Calculated properties

r2SCAN+rVV10 with HSE06 band edges run on AlOCl on SnSb2Te4 finished: electron barrier from the lower sheet into the upper = 2.99 eV
r2SCAN+rVV10 with HSE06 band edges run on SnSe2/SnSb2Te4 van der Waals heterostructure (remark: unreliable, as it has next to no gap) finished: electron barrier from the lower sheet into the upper = -0.454 eV
r2SCAN+rVV10 with HSE06 band edges run on MgI2/BiClTe van der Waals heterostructure finished: electron barrier from the lower sheet into the upper = 1.91 eV
r2SCAN+rVV10 with HSE06 band edges run on WSSe/BiOBr van der Waals heterostructure finished: electron barrier from the lower sheet into the upper = 1.52 eV
r2SCAN+rVV10 with HSE06 band edges run on HfSSe on Mo0.75W0.25S2 finished: electron barrier from the lower sheet into the upper = -0.690 eV
r2SCAN+rVV10 with HSE06 band edges run on SnO/MoSSe van der Waals heterostructure finished: electron barrier from the lower sheet into the upper = 1.44 eV
r2SCAN+rVV10 with HSE06 band edges run on SnS on HfSe3 (remark: unreliable, as it has next to no gap) finished: electron barrier from the lower sheet into the upper = 1.54 eV
r2SCAN+rVV10 with HSE06 band edges run on HfSSe/ZrSe2 van der Waals heterostructure finished: electron barrier from the lower sheet into the upper = 0.116 eV
r2SCAN+rVV10 with HSE06 band edges run on SnSe/SnS2 van der Waals heterostructure (remark: unreliable, as it has next to no gap) finished: electron barrier from the lower sheet into the upper = 1.08 eV
r2SCAN+rVV10 with HSE06 band edges run on Cu2WS4/WSeS van der Waals heterostructure finished: electron barrier from the lower sheet into the upper = 0.154 eV
r2SCAN+rVV10 with HSE06 band edges run on MoSi2N4/PbFI van der Waals heterostructure finished: electron barrier from the lower sheet into the upper = 0.611 eV
r2SCAN+rVV10 with HSE06 band edges run on WSTe/GeSe van der Waals heterostructure finished: electron barrier from the lower sheet into the upper = 0.140 eV